monoclinic C18H16N2S3 (No. 15) | r2SCAN+rVV10 | average atomic basin volume of carbon from Bader analysis 10.1 Å^3 | average atomic basin volume of hydrogen from Bader analysis 6.5 Å^3 | average atomic basin volume of nitrogen from Bader analysis 15.1 Å^3 | average atomic basin volume of sulfur from Bader analysis 24.6 Å^3